Simulation summary

Formula & Case & Functional & Remark & Result \\
\hline
oxygen interstitial near the heterointerface of an amorphous Al$_2$O$_3$ film on amorphous InGa$_3$Zn$_2$O$_8$ & 5.8 Å into amorphous InGa$_3$Zn$_2$O$_8$ from interface 1, bonded to 1 O at charge +2 and to 1 Ga + 2 In + 1 Zn at charge -2 & r2SCAN meta-GGA & one site in one model; the glass itself may hold the carrier; the defect moves or rebonds away from this site; its depth differs with its charge; the same calculation in HSE06 missed its lab check & 0/-2 trap level above the valence band edge of amorphous InGa$_3$Zn$_2$O$_8$ 0.61 eV \\
defect complex of C_O and H near the interface of amorphous HfO$_2$ on amorphous InGa$_3$Zn$_2$O$_8$ & d$_{int}$ = 1.9 Å (in a-InGa$_3$Zn$_2$O$_8$, from interface #1) & r2SCAN meta-GGA & one site in one model; a metastable level in HSE06; the glass itself may hold the carrier; the passivant doesn't stay bonded at the defect; includes a wider rearrangement of the stack; the same calculation in HSE06 missed its lab check & +2/+1 trap level above the valence band edge of amorphous InGa$_3$Zn$_2$O$_8$ 1.12 eV \\